DFT results

1. biaxially strained H-covered Si(001)-(2×1), ε = −1.5%, reaction Si2H6(g) + H* → SiH3* + SiH4(g) (exchange with a surface group; the molecule's Si atom gives one of its own H atoms to the leaving group, and takes the surface's) at a surface Si atom, 2.29 nm² surface cell: transition-state theory on ωB97M-V//r2SCAN+rVV10 with a CCSD(T) cluster correction (remark: not checked against measurements) lg(r/s⁻¹) per free surface site, gas → TS, 1 Torr, 400 °C -9.6, lg(r/s⁻¹) per free surface site, gas → TS, 1 Torr, 600 °C -6.8, lg(r/s⁻¹) per free surface site, gas → TS, 1 Torr, 800 °C -5.0, lg(r/s⁻¹) per free surface site, gas → TS, 1 Torr, 1000 °C -3.7, log10(k/s⁻¹) from the adsorbed state at 400 °C -2.2, log10(k/s⁻¹) from the adsorbed state at 600 °C 1.2
2. α-cristobalite SiO2(101) with 4.9 single silanols per nm², reaction O-AlMe(OiPr)* + O3 → O-Al(OiPr)(CH2-OOOH)* (oxidant's insertion; following O-H* + AlMe2(OiPr) → O-AlMe(OiPr)* + CH4; the grafted Al is bonded to one O and one OH of the surface), 1.63 nm² cell: transition-state theory on RPBE//r2SCAN+rVV10 (remark: not checked against measurements; one determinant describes ozone poorly) lg(r/s⁻¹) per free surface site, gas → TS, 1 Torr, 100 °C -9.1, lg(r/s⁻¹) per free surface site, gas → TS, 1 Torr, 200 °C -6.8, lg(r/s⁻¹) per free surface site, gas → TS, 1 Torr, 300 °C -5.2, lg(r/s⁻¹) per free surface site, gas → TS, 1 Torr, 400 °C -4.1
3. fluorinated monoclinic ZrO2(-111), with 18.0 F per nm², ligand transfer F* + BCl3 → Cl* + BFCl2, which hands Cl to a top Zr atom (originally bonded to 5 F and 3 O; already with 2 Cl in place of as many F), 1.33 nm² cell: transition-state theory on r2SCAN+rVV10 (remark: this method missed its lab check on barriers; a surface atom is also pulled from its site; the starting surface has a lower form; the surface is metastable, as it has a lower form) log10 of the pseudo-first-order rate constant in s⁻¹ per free site, from the gas at 1 Torr and 150 °C -5.0, log10 of the pseudo-first-order rate constant in s⁻¹ per free site, from the gas at 1 Torr and 250 °C -3.9, log10 of the pseudo-first-order rate constant in s⁻¹ per free site, from the gas at 1 Torr and 350 °C -3.1, log10(k/s⁻¹) from the adsorbed state at 150 °C 0.6, log10(k/s⁻¹) from the adsorbed state at 250 °C 2.6, log10(k/s⁻¹) from the adsorbed state at 350 °C 4.0
4. H:Si₀.₅Ge₀.₅(100)-2×1 (two H per dimer, one on each atom), reaction Si-H* + BCl3 → Si-BCl2* + HCl (ligand exchange on a hydrogen-ended surface), 1.22 nm² surface cell: transition-state theory on r2SCAN+rVV10 (remark: not checked against measurements; one random arrangement of the alloy) lg(r/s⁻¹) per free surface site, gas → TS, 1 Torr, 100 °C -13.8, lg(r/s⁻¹) per free surface site, gas → TS, 1 Torr, 200 °C -10.4, lg(r/s⁻¹) per free surface site, gas → TS, 1 Torr, 300 °C -8.2, lg(r/s⁻¹) per free surface site, gas → TS, 1 Torr, 400 °C -6.6, log10(k/s⁻¹) from the adsorbed state at 100 °C -6.3, log10(k/s⁻¹) from the adsorbed state at 200 °C -2.3
5. otherwise Cl-covered Ge(001)-2×1, reaction SiH3CH3(g) → SiH2CH3* + H* (dissociative adsorption) at the two atoms of one dimer (bare Ge and bare Ge), 2.56 nm² cell: transition-state theory on r2SCAN+rVV10 (remark: this method missed its lab check on barriers) lg(r/s⁻¹) per free surface site, gas → TS, 1 Torr, 300 °C 2.8, lg(r/s⁻¹) per free surface site, gas → TS, 1 Torr, 400 °C 2.7, lg(r/s⁻¹) per free surface site, gas → TS, 1 Torr, 500 °C 2.6, log10(k/s⁻¹) from the adsorbed state at 300 °C 6.2, log10(k/s⁻¹) from the adsorbed state at 400 °C 7.2, log10(k/s⁻¹) from the adsorbed state at 500 °C 7.9
6. hydrogen-terminated 4H-SiC (000-1) with bilayer-height steps, reaction SiH4(g) + H* → SiH3* + H2(g) (exchange with a surface group; the molecule's Si atom gives one of its own H atoms to the leaving group, and takes the surface's) at a surface Si atom at a step's edge, 2.62 nm² surface cell: transition-state theory on ωB97M-V//r2SCAN+rVV10 (remark: not checked against measurements) lg(r/s⁻¹) per free surface site, gas → TS, 1 Torr, 1100 °C -2.6, lg(r/s⁻¹) per free surface site, gas → TS, 1 Torr, 1350 °C -1.2, lg(r/s⁻¹) per free surface site, gas → TS, 1 Torr, 1600 °C -0.2
7. non-crystalline Si₃N₄ with surface concentrations [NH₂] = 4.3 nm⁻² and [NH] = 4.3 nm⁻², etch step (*N)3SiF + HF(g) → (*N)2SiF2 + *NH (HF breaking the Si-N back bond), site: Si, initial bonds: F 1.61 Å, N 1.74 Å, N 1.74 Å, N 1.75 Å, bond broken: 1.75 Å, cell area: 1.16 nm²: transition-state theory on RPBE//r2SCAN+rVV10 (remark: r2SCAN+rVV10 missed its lab check on barriers; its edge-sharing tetrahedra may be unusually reactive; one patch of a glass that a learned potential made; one site of one small amorphous model; the surface is metastable, as it has a lower form) common logarithm of the rate in s⁻¹ per empty site for crossing the barrier from the gas at 1 Torr and 250 °C -13.1, common logarithm of the rate in s⁻¹ per empty site for crossing the barrier from the gas at 1 Torr and 600 °C -6.9, log10(k/s⁻¹) for barrier crossing from the adsorbed state at 25 °C -18.9, log10(k/s⁻¹) for barrier crossing from the adsorbed state at 250 °C -5.6
8. (01-12) surface of α-AlF₃ at its hexacoordinate site, ligand transfer F* + TiCl4 → Cl* + TiFCl3, which hands Cl to a top Al atom (originally bonded to 6 F), 1.92 nm² surface cell: transition-state theory on HSE06-D3(BJ)//r2SCAN+rVV10 (remark: r2SCAN+rVV10 missed its lab check on barriers; a higher saddle may lie on the way; a lower path may exist; the products lie above the transition state) log10 of the pseudo-first-order rate constant in s⁻¹ per free site, from the gas at 1 Torr and 350 °C 1.2, log10(k/s⁻¹) from the adsorbed state at 150 °C -2.6, log10(k/s⁻¹) from the adsorbed state at 250 °C 0.6, log10(k/s⁻¹) from the adsorbed state at 350 °C 2.7
9. clean Si₀.₇₅Ge₀.₂₅(001)-(2×1) surface, pseudomorphically strained to Si (−1.0% strain), reaction SiH4(g) → SiH3* + H* (dissociative adsorption) at the two atoms of one dimer (bare Si and bare Si), 2.36 nm² surface cell: transition-state theory on RPBE//r2SCAN+rVV10 (remark: r2SCAN+rVV10 missed its lab check on barriers; one random arrangement of the alloy) lg(r/s⁻¹) per free surface site, gas → TS, 1 Torr, 400 °C -0.4, lg(r/s⁻¹) per free surface site, gas → TS, 1 Torr, 600 °C 0.4, lg(r/s⁻¹) per free surface site, gas → TS, 1 Torr, 800 °C 0.9, lg(r/s⁻¹) per free surface site, gas → TS, 1 Torr, 1000 °C 1.3